Calculated properties

We ran HSE06 on Li on Ga's site next to a vacancy of O in β-Ga2O3 (C2/m) (charge +1, spin 1/2, on the Ga site with 4 O at a mean 1.84 Å and the O site with 3 Ga at a mean 1.91 Å, about C1 symmetry, nucleus: Ga with 4 O at 1.83 to 1.86 Å, 3.34 Å from the atom with the most spin) and found that its CQ(⁶⁹Ga) is 17.2 MHz, its EFG asymmetry parameter η is 0.80, its net spin within the atom's Voronoi cell is -0.002 electrons, its Ns↑ − Ns↓ in the atom's PAW sphere is -0.001 electrons, its p-orbital spin population in the atom's PAW sphere is -0.002 electrons and its integrated d spin density inside the atomic PAW sphere is 0.001 electrons.

We ran PBEsol on HSE06 geometries on a complex of the Ga vacancy and S replacing N in GaN (charge 0, spin 1, about C1 symmetry, nucleus: Ga with 4 N at 1.93 to 1.95 Å, 1.93 Å from the atom with the most spin) and found that its CQ(⁶⁹Ga) is 8.82 MHz and its net spin within the atom's Voronoi cell is -0.001 electrons.